DFT results

Within r2SCAN with HSE06 band edges, Cl on O's site in CuNb13O33 (C2/m) (site 4i at 0.2 0 0.53, in the growth that favours it most) (remark: further charges may be stable; By its imaginary polar vibration the perfect crystal would distort at 0 K, and these numbers are for the undistorted form) is found to have a formation energy in the +1 charge state with the Fermi level at the valence band maximum of 0.54 eV and a formation energy in the 0 charge state with the Fermi level at the valence band maximum of 2.51 eV.